Simulation summary

Calculations on rock-salt LaS [Fm-3m] (r2SCAN structure) with HSE06 hybrid DFT (remark: without dispersion, so weakly bound layers or chains may lie too far apart) yield a G/A (ballistic) across (001) of 0.643 ×10¹⁵ S/m², a G/A (ballistic) across (110) of 0.667 ×10¹⁵ S/m² and a G/A (ballistic) across (111) of 0.676 ×10¹⁵ S/m².
With a collision-limit estimate on r2SCAN-D4//PBE0-D3(BJ), we obtain for the gas-phase reaction Fe(triaz)3 → Fe(triaz)2 + triaz (triaz: 1,3-diisopropyltriazenido) (remark: not checked against measurements; the functionals disagree widely; a ground state's spin is unsure) a log10 of the upper limit to the high-pressure-limit rate constant (s⁻¹) at 200 °C of 0.4, a log10 of the upper limit to the high-pressure-limit rate constant (s⁻¹) at 300 °C of 4.7 and a log10 of the upper limit to the high-pressure-limit rate constant (s⁻¹) at 400 °C of 7.8.
Calculations on Hf<sub>0.5</sub>Zr<sub>0.5</sub>O<sub>2</sub>:Al (Pca2₁, 12.5% cation-site substitution, 3.12% of O sites vacant for charge balance) (fully relaxed, single Hf<sub>14</sub>Zr<sub>14</sub>Al<sub>4</sub>O<sub>62</sub> SQS) with HSE06 on r2SCAN+rVV10 geometries (remark: not checked against measurements; the polar phase is strongly distorted; a more distorted form of the stress-free polar phase is lower) yield a theoretical electronic band gap (counting any defect levels) of 4.94 eV.
With DFT-LDA, we obtain for ZrO<sub>2</sub>:Y (Pca2₁, 6.25% cation-site substitution, 1.56% of O sites vacant for charge balance) (ε = +2% (biaxial), (001) film, Zr<sub>30</sub>Y<sub>2</sub>O<sub>63</sub> SQS supercell, uniform P reversal, spacer and polar layers trading places) (remark: not checked against measurements) an E<sub>reversed</sub> − E<sub>initial</sub> (dopants fixed in place) of 11.3 meV per formula unit and a spontaneous polarization P<sub>s</sub> (half the switched charge along c) of 45.0 μC/cm2.
Calculations on a free-standing Hf<sub>0.5</sub>Zr<sub>0.5</sub>O<sub>2</sub> slab (parent phase: polar orthorhombic Pca21, orientation: (100), cation layers: 6) (each surface takes up 2 O as peroxide per 26 Å² cell, polar direction c, Hf and Zr ordered in alternate layers) with r2SCAN+rVV10 (remark: not checked against measurements) yield an interlayer relaxation between cation layers 1 and 2 relative to the bulk (numbered from the positive polar surface) of 0.1 %, an interlayer relaxation between cation layers 2 and 3 relative to the bulk (numbered from the positive polar surface) of 0.6 %, an interlayer relaxation between cation layers 3 and 4 relative to the bulk (numbered from the positive polar surface) of 0.4 %, an interlayer relaxation between cation layers 4 and 5 relative to the bulk (numbered from the positive polar surface) of 0.6 % and an interlayer relaxation between cation layers 5 and 6 relative to the bulk (numbered from the positive polar surface) of 0.5 %.
With HSE06 hybrid DFT, we obtain for V<sub>Ga</sub>-mediated Zr<sub>Ga</sub> diffusion in wurtzite GaN (path: the lowest for long-range travel, charge -2) (remark: a rival form or path lies close; not checked against measurements) a ΔV<sub>m</sub> (> 0 if the migration barrier rises under compression) of 3.7 Å³, a slope of migration energy vs. tensile biaxial strain in the (001) plane of 47 meV/%, a lower limit over orientations of the slope of hopping barrier versus tensile strain, uniaxial loading along [100] of 6 meV/% and a largest (most positive) strain coefficient of the migration energy among orientations, under uniaxial tension along [100] of 27 meV/%.
With r2SCAN + Boltzmann transport with electron-phonon scattering, we obtain for epsilon-HfH<sub>2</sub> (remark: this method missed its lab check) an a-axis phonon-limited resistivity at 295 K of 13.0 μΩ cm, a c-axis phonon-limited resistivity at 295 K of 13.3 μΩ cm, a resistivity due to phonon scattering at T = 295 K (1/σ<sub>avg</sub>, with σ averaged over directions) of 13.1 μΩ cm and an EMFP at 295 K (ρλ product / phonon-limited resistivity) of 14.2 nm.
With rev-vdW-DF2, we obtain for a single Ga-for-Ta substitution 4.0 Å under the terminating Al plane of Al<sub>3</sub>Ta(110) (Ga shifts off the site during geometry optimization) a height of the gallium atom over the uppermost atoms of the pristine surface of -3.08 angstrom, a deviation of the gallium atom from the regular lattice position of 0.90 angstrom, a shortest Ga–Al distance of 2.67 angstrom, a shortest Ga–Ta distance of 3.23 angstrom, a Ga Bader charge of -0.93 e and a largest shift in a host atom's position of 0.64 angstrom.
With scalar-relativistic r2SCAN, we obtain for an isolated Ca⁰–Ga⁰ atom pair (pair potential normalized to the Coulomb repulsion of the bare nuclei, lowest electronic state obtained) (remark: not checked against measurements) a screening function Φ(R = 1.8 Å) of 0.000925, a screening function Φ(R = 2 Å) of 0.000405, a screening function Φ(R = 2.2 Å) of 7.74e-05, a screening function Φ(R = 2.4 Å) of -0.000111 and a screening function Φ(R = 2.6 Å) of -0.000197.
With r2SCAN meta-GGA, we obtain for B at the coherent Ir(111)/Ru(0001) interface (site: most stable interstitial, area per solute: 0.77 nm², matched surface cells: 1:1, rotation: 0°, Ru strain: 0.5% and 0.5%) (remark: not checked against measurements; an idealized interface, with no sites tried inside the Ru) a ΔE<sub>seg</sub> from a bulk Ir interstitial site (negative = attractive) of -0.23 eV.
Calculations on a 5-atom Ni cluster on α-cristobalite SiO2(101) with 4.9 F per nm² (lowest form found, unreacted with the surface) with r2SCAN+rVV10 (remark: this method missed its lab check; rests on an intact structure that is metastable against reacting with the surface) yield a reaction energy for dissociation into adsorbed fragments of 3 and 2 atoms of 3.21 eV.
With LAK on r2SCAN geometries, we obtain for an O atom (bonded to 3 Zn at 1.93 to 1.97 Å) in amorphous oxide with a metal composition of In:Ga:Zn = 2:1:2 (quenched structure 4, no defects) (remark: such values missed their lab check; a learned potential made the glass) a C_Q(¹⁷O) of 3.51 MHz.